Simulation summary

DFT-LDA predicts that ordered AlTe0.5S0.5 (No. 12) has a formation energy from the elements of -0.59 eV per atom.
r2SCAN meta-GGA predicts that Ag2CdGeS2Te2 (No. 42) (remark: without LO-TO splitting) has a highest-frequency Γ mode without LO–TO splitting of 322 1/cm.